Formula & System & Functional & E$_{kin}$,⊥(SiCl) at t = 109.17 fs [eV] & E$_{kin}$,⊥(SiCl) at t = 139.97 fs [eV] \\
\hline
2×1 reconstructed (100) face of silicon with one OH and one hydrogen per dimer in a same-side arrangement along the row, after 3.4 OH groups per square nanometer are swapped for chlorine & recoil ejection of SiCl from the surface, COM kick to SiCl along the outward normal, E$_{recoil}$ = 10.19 eV, 3 Si-Si bonds to slab, group's Si at depth 1.95 Å from topmost atom, A$_{cell}$ = 1.18 nm², T = 0 K, one run & r²SCAN molecular dynamics & 1.09 & 0.84 \\